DFT results

Compound  Symmetry  Case  Method  Remark  Result
a-InGaZnO4 obtained at a quenching rate of 270 K ps⁻¹  -  O atom (bonded to 2 Ga and 1 Zn; 3.54 Å from the defect) at interstitial H (charge +1; as a hydroxyl; nearest metals Ga at 2.3 Å, Ga at 2.7 Å, Zn at 2.7 Å, In at 2.8 Å and Zn at 3.0 Å)  LAK on r²SCAN geometries  such values missed their lab check; a learned potential made the glass  ¹⁷O C_Q 4.76 MHz
molybdenum disilicide  #139  unsupported Ø 0.77 nm nanowire with [001] axial orientation, made, 27 atoms per repeat, as Mo9Si18  PBEsol on rescaled r²SCAN geometries  not checked against measurements  energy ΔE above the bulk crystalline phase (T = 0 K) 1.080 eV atom⁻¹; effective surface energy γ_eff at 0 K (excess energy per nominal area) 2.49 J m-2